First-principles data

Q: What does HISS give for V_O with 2 La on 2 neighbouring Hf sites near the m-HfO2(001)/a-SiO2 interface (0.2 Å into the monoclinic HfO2 from interface 1) (remark: one site in one model; the defect moves or rebonds away from this site; a hybrid's energy for a metal is a doubtful reference; not checked against measurements)?
A: The passivation reaction energy (negative if exothermic) exchanging atoms with double hcp La and hcp Hf (Fermi level at mid-gap of monoclinic HfO2) is 4.36 eV.